Computed values

[PBE] rutile HfO2(100) surface, film 9.6 angstroms in thickness: VBM depth below vacuum = 7.60 eV
[PBE+D3(BJ)] GeAsSe (Pnna), 2D sheet, layer count 3: VBM depth below vacuum = 5.52 eV
[r2SCAN+D3(BJ)] 1T-SnSSe, 2D sheet, layer count 2 (remark: doubtful): VBM depth below vacuum = 6.18 eV
[PBE+D3(BJ)] SnGe2(100) surface (C2/m), H-terminated 6.3 Å slab: VBM depth below vacuum = 4.72 eV
[HSE06@PBE] SnSiO4 (Cmmm), (010) surface, 12.9 Å film: VBM depth below vacuum = 8.59 eV
[PBE] Pb4TeSSe2(110) surface (P4mm), film 9.2 angstroms in thickness: VBM depth below vacuum = 4.36 eV
[HSE06] Ge2STe(010) surface (Cm), film 12.1 angstroms in thickness: VBM depth below vacuum = 5.30 eV
[r²SCAN] InTe, 2D sheet: VBM depth below vacuum = 5.67 eV
[PBE] ferroelectric LiTaO3(11-20) surface (R3c), film 10.3 angstroms in thickness: VBM depth below vacuum = 6.79 eV
[HSE06@PBE] chalcopyrite MgSiN2(110) surface (I-42d), film 8.2 angstroms in thickness: VBM depth below vacuum = 6.24 eV
[PBE] BaSr4O5(010) surface (Immm), film 10.4 angstroms in thickness: VBM depth below vacuum = 3.45 eV
[HSE06@PBE] Ge5STe4(010) surface (Cm), film 6.1 angstroms in thickness: VBM depth below vacuum = 4.91 eV
[rVV10] WMoTe4 (Cm), 2D sheet, 1-layer: VBM depth below vacuum = 4.92 eV
[PBEsol] α-quartz SiO2(0001) surface, film 9.1 angstroms in thickness: VBM depth below vacuum = 8.38 eV; vs experiment: SiO2 (amorphous): ionisation energy 9.4 eV
[PBE+D3(BJ)] Au2SO4 (Fddd), sheet, 4 layers: VBM depth below vacuum = 5.66 eV
[HSE06] HfC(10-10) surface (P63mc), film 9.8 angstroms in thickness (remark: doubtful: the step to a band edge, which was taken from another method's bands, may not hold here): VBM depth below vacuum = 3.71 eV